Calculated properties

Calculations on Si on C's site next to interstitial O in 4H-SiC (space group P63mc) (4H polytype, charge +1, spin 1/2, on the quasi-cubic site of C, about C1 symmetry, nucleus: Si with 1 O at 1.65 Å and 3 C at 1.85 to 1.86 Å, 2.79 Å from the atom with the most spin) with HSE06 (remark: this charge is never the stable one; the isotropic part lacks core polarization) yield an A_iso(²⁹Si) of -47.1 MHz and a ²⁹Si dipolar hyperfine coupling T (A∥ = a_iso + 2T) of -5.51 MHz.
With r²SCAN on HSE06 geometries, we obtain for the Se_{Si}–Se_{Si} pair in silicon-I (charge +1, spin 1/2, about D3d symmetry, nucleus: Si with 3 Si at 2.32 to 2.35 Å and 1 Se at 2.40 Å, with the most spin, mean of 6 alike) (remark: probably depends on the cell's size; sensitive to the k-mesh; the isotropic part lacks core polarization) an A_iso(²⁹Si) of -18.6 MHz and a ²⁹Si dipolar hyperfine coupling T (A∥ = a_iso + 2T) of -5.85 MHz.